DFT results

Task: estimate the r²SCAN result for AgBa₂O₃ (space group Cmcm).
Answer: formation enthalpy -2.05 eV atom⁻¹

Task: estimate the r²SCAN+U result for Cr₈F₄₈Hf₇Ru (space group P-1).
Answer: formation enthalpy -3.39 eV atom⁻¹

Q: What does r²SCAN give for C₃Ga₄NSc₈ (space group R-3m) (no spin)?
A: The formation enthalpy is -0.82 eV atom⁻¹.

Task: estimate the r²SCAN result for CSY₂ (space group R-3m).
Answer: formation enthalpy -1.54 eV atom⁻¹

Q: What does r²SCAN give for Hf4Fe3Cu (space group P4/mmm)?
A: The formation enthalpy is -0.13 eV atom⁻¹.

Task: estimate the r²SCAN+D4 result for AsCdPSi (space group I2₁2₁2₁).
Answer: formation enthalpy -0.24 eV atom⁻¹

Q: What does r²SCAN give for melilite-type Be₂GeLa₂O₇?
A: The formation enthalpy is -3.10 eV atom⁻¹.

Task: estimate the r²SCAN+rVV10 result for AgGaSe₄Sn (space group I-4).
Answer: formation enthalpy -0.47 eV atom⁻¹

Q: What does r²SCAN give for ordered Hf₀.₅Zr₁₃.₅Te₁₃ (space group Amm2) (no spin)?
A: The formation enthalpy is -0.94 eV atom⁻¹.

Task: estimate the r²SCAN result for CGa₄N₃Ti₈ (space group P-3m1).
Answer: formation enthalpy -1.21 eV atom⁻¹

Task: estimate the r²SCAN result for In₆Ir₄La (space group P-6m2).
Answer: formation enthalpy -0.40 eV atom⁻¹

Q: What does r²SCAN+rVV10 give for Ga3O3N (space group Imm2)?
A: The formation enthalpy is -1.64 eV atom⁻¹.

Q: What does r²SCAN give for EuInY (space group P6₃/mmc)?
A: The formation enthalpy is -0.48 eV atom⁻¹.

Q: What does r²SCAN give for Ba₃Mn₂O₉Ru (space group R-3m)?
A: The formation enthalpy is -2.39 eV atom⁻¹.

Task: estimate the r²SCAN result for Al23B50 (space group P-1).
Answer: formation enthalpy -0.07 eV atom⁻¹

Task: estimate the r²SCAN result for Mn₂RuV₃ (space group P4/mmm) (no spin).
Answer: formation enthalpy -0.21 eV atom⁻¹

Q: What does HSE give for ordered MgGeAs₀.₅P₁.₅ (space group C2)?
A: The formation enthalpy is -0.37 eV atom⁻¹.

Task: estimate the r²SCAN result for TiTc (space group Pm-3m).
Answer: formation enthalpy -0.53 eV atom⁻¹

Q: What does r²SCAN+rVV10 give for AlCa₂NbO₆ (space group Fm-3m)?
A: The formation enthalpy is -3.31 eV atom⁻¹.

Task: estimate the r²SCAN+rVV10 result for Cu₈Hg₃RhSe₈Si₄Te₈ (space group C2).
Answer: formation enthalpy -0.20 eV atom⁻¹

Task: estimate the r²SCAN result for BC₂₇Ti₂₇ (space group P3m1) (no spin).
Answer: formation enthalpy -0.93 eV atom⁻¹

Q: What does r²SCAN+rVV10 give for Ba₃Sb₃Sc (space group R3c)?
A: The formation enthalpy is -1.23 eV atom⁻¹.

Q: What does r²SCAN give for Li2Si3O7 (space group Pbcm)?
A: The formation enthalpy is -2.88 eV atom⁻¹.

Q: What does r²SCAN+rVV10 give for Bi₂CsTl₃ (space group Cmmm)?
A: The formation enthalpy is -0.05 eV atom⁻¹.